Computed values

Task: estimate the MS-B86bl result for IrRhGa₄ (space group P4/mmm).
Answer: volume 16.8 Å³/atom

Q: What does vdW-DF-cx give for U2NiZnSn2 (space group P-6m2) (+3% biaxial strain in the (0001) plane, other dimensions held)?
A: The calculated band gap is 0.00 eV.

Task: estimate the hybrid DFT (HSE06) result for Na₂CoSnSe₄ (space group I-4).
Answer: calculated band gap 2.31 eV

Q: What does MACE-MPA-0 (machine-learned potential) give for Lu3Si7 (space group Cmmm)?
A: The formation energy is -0.40 eV/atom.

Task: estimate the WC result for ordered Hf₀.₅Zr₀.₅ (space group P-6m2) ((0001) plane strained biaxially by +2%).
Answer: density of states within about 0.2 eV of the Fermi level 0.966 states/eV per atom and mean Fermi velocity 3.084 10⁵ m/s

Task: estimate the MACE-MPA-0 (machine-learned potential) result for CoNi2Pd (space group P4/mmm) (+1% biaxial strain in the (001) plane).
Answer: energy relative to the unstrained cell 1.783 meV/atom and mean in-plane stress, positive in tension 2.250 GPa

Task: estimate the vdW-DF2 result for La₄Au₃Ag (space group Pmm2).
Answer: volume 31.0 Å³/atom

Q: What does hybrid DFT (HSE06) give for AlGaS₂Te (space group Pmm2)?
A: The calculated band gap is 3.20 eV.